First-principles data

r²SCAN+rVV10 gives BiRuF7 in No. 14 a density of 5.61 g/cm³, an energy above competing phases of -9 meV/atom and a cohesive energy of 3.99 eV/atom.

r²SCAN gives GaAlO3 in No. 33 a volume of 9.6 Å³ per atom.

r²SCAN predicts that Pt2VGa in No. 139 has a calculated band gap of 0.00 eV.

r²SCAN gives the (104) surface plane of SrMn2SiAs in No. 107 a surface energy of 0.87 J/m².

r²SCAN predicts that MnFeAs2 in Pmc21 (remark: not an altermagnet) has a spin polarisation of a current along its best direction of 0.00 %, a largest altermagnetic splitting of 0.00 eV and a mean altermagnetic splitting of 0.000 eV.

r²SCAN gives Ni3Mo2N4 in No. 12 a formation energy of -0.03 eV per atom.

r²SCAN gives TiWO4 in No. 12 a volume of 10.7 Å³ per atom.

GGA-PBEsol gives LuCo2Tl in No. 51 (remark: the magnetic order is undecided) a largest atomic moment of 1.40 μB, a magnetisation of 0.39 T, a size of the spin polarisation at Fermi level of 59 % and a lead of parallel spins over the best other order of 1 meV per magnetic atom.

HSE predicts that In5GaAl6O18 in P-31m has a formation energy of -2.38 eV per atom.

r²SCAN predicts that ReBe2 in No. 191 has a shear modulus of 173 GPa and a Young's modulus of 414 GPa.

r²SCAN+U predicts that MnInO2(BO3) in No. 2 has a density of 5.37 g/cm³, an energy above competing phases of 58 meV/atom and a states at Fermi level of 0.26 per eV per atom.

HSE gives Sr3La2Sb4 in No. 92 a net magnetic moment of 0.00 μB per atom.

r²SCAN+rVV10 gives Zr2Se5 in P21/m a density of 5.50 g/cm³ and a cohesive energy of 5.02 eV/atom.

When ZrO2 (phase not stated) is measured, the density is 5.82 g/cm³ (300 K) and the cohesive energy is 7.573 eV per atom (heats of formation). r²SCAN gives zirconia (ZrO2) in No. 11 a density of 5.77 g/cm³ and a cohesive energy of 7.51 eV/atom.

GGA-PBEsol predicts that Ta3Mn3C in Fd-3m has a net magnetic moment of 0.38 μB per atom.

r²SCAN gives Ti4BN2 in Cmcm a calculated band gap of 0.00 eV.